C (space group Fd3̄m), Ti_C at a Lomer edge dislocation, Burgers vector 1/2⟨110⟩, line along ⟨110⟩, glide plane (001), core structure: 5/7 ring, one defect per 10.1 Å of line
functional: DFT (r2SCAN)
remark: the crystal between the cell's cores is strongly sheared
shortest interatomic distance to Ti at the core in charge state 0: 1.88 Å
Löwdin Q(Ti), core site, charge state 0: 1.08 e
separation between the most favourable binding site and the centre of the dislocation core in charge state 0: 1.2 Å
ΔV/V (Voronoi) of its most favorable site in the clean core (q = 0): 29.4 %